ordered Ga0.75Al0.25Se0.5S0.5 in #156, neutral antisite Ga on the Al sublattice (Ga_{Al}), 32-atom supercell, elemental reference states / rVV10 / formation energy: 0.52 eV
UH2O4 in #64, neutral missing U atom (v_{U}), 56-atom supercell, elemental reference states / r2SCAN+D3(BJ) / formation energy: 16.58 eV
Y3AlO6 in #148, neutral missing Y atom (v_{Y}), 40-atom supercell, elemental reference states / DFT-HSE06 (remark: doubtful: it includes the strain energy of another functional's geometry) / formation energy: 14.17 eV
MgZr3 in #59, neutral missing Mg atom (v_{Mg}), supercell of 32 atoms, under magnesium-rich conditions / DFT-r2SCAN / formation energy: 2.64 eV
ordered Rb0.8K0.2I in #71, neutral missing I atom (v_{I}) (site 3 of 3), 30-atom supercell, elemental reference states / DFT-PBEsol / formation energy: 3.67 eV
PtNi3 in #139, neutral missing Pt atom (v_{Pt}), supercell of 32 atoms, under nickel-rich conditions / PET-OMat-S (machine-learned potential) / formation energy: 1.72 eV
Ba2PdZn3Ga4 in #115, neutral missing Zn atom (v_{Zn}) (4-fold site), 30-atom supercell, elemental reference states / DFT-r2SCAN / formation energy: 0.94 eV
PtPd3 in I4/mmm, neutral Pd vacancy (site 1 of 2), 32-atom cell, Pd-rich / DFT-HSE06 (remark: doubtful: it includes the strain energy of another functional's geometry) / formation energy: 1.23 eV
Ru2BiO6 in #162, neutral Bi interstitial (Bi_{i}), 27-atom supercell, elemental reference states / DFT-HSE06 (remark: doubtful: it includes the strain energy of another functional's geometry) / formation energy: -0.98 eV
AgCu3In in #2, neutral missing Cu atom (v_{Cu}) (site 3 of 4), 30-atom supercell, elemental reference states / DFT-r2SCAN / formation energy: 0.59 eV
Sb4Te2S in #166, neutral missing S atom (v_{S}), 28-atom supercell, elemental reference states / r2SCAN+D3(BJ) / formation energy: 1.99 eV
MgAg2AsS4 in I-4, neutral As vacancy, 32-atom cell, from the pure elements / PET-OMAD-S (machine-learned potential) / formation energy: 2.07 eV